(001)-oriented silicon (2×1 surface, bare apart from the active site), band of the Ge-Cl stretch of Cl bonded to Ge (one mode per cell) at the reacting site before the step H* + Cl* → HCl(g) (at the two atoms of one dimer (Si-H and Ge-Cl)), computational cell 2.4 nm² in area by rev-vdW-DF2 (remark: not checked against measurements) => IR intensity per cell with the field normal to the surface 15 km/mol
α-cristobalite SiO2(101) with 4.9 single silanols per nm², band of the bend of OH bonded to Hf and Si (one mode per cell) at the reacting site before the step O-HfCl3* + H2O → O-HfCl2(OH)* + HCl (earlier: HfCl4 binds at O-H and loses Cl as HCl), 1.6 nm² cell by GGA-PBEsol (remark: not checked against measurements; rough, from few k-points) => IIR per cell (in-plane, x + y) 120 km/mol
pristine Ru(0001), band of the rock of CH3 bonded to C (2 modes per cell) at the reacting site before the step Et* + H* → C2H6 (earlier: C2H6 dissociates at a bond to H), computational cell 1.0 nm² in area by r2SCAN+rVV10 (remark: not checked against measurements) => IR intensity per cell with the field normal to the surface 0.0 km/mol
Ge(100)-(2×1):H,OH (one of each per dimer, OH at the same end of every dimer in a row), band of the rock of CH2 bonded to C and N (mixed with the rock of CH3 bonded to C; the lower in wavenumber of 2 such; 2 modes per cell) at the reacting site after the step O-H* + Hf(NEtMe)4 → O-Hf(NEtMe)3* + HNEtMe, computational cell 1.3 nm² in area by GGA-PBEsol (remark: not checked against measurements; the product may have lower forms) => IR intensity per cell with the field normal to the surface 2.6 km/mol
β-Si3N4(0001) with NH2 and NH coverages of 6.0 and 6.0 nm⁻², band of the symmetric N-H stretch of weakly hydrogen-bonded NH2 bonded to Si (4 modes per cell) at the reacting site before the step N-H* + SiMe3(NMe2) → N-SiMe2(NMe2)* + CH4, computational cell 1.5 nm² in area by GGA-PBEsol (remark: not checked against measurements) => IR intensity per cell with the field normal to the surface 7.7 km/mol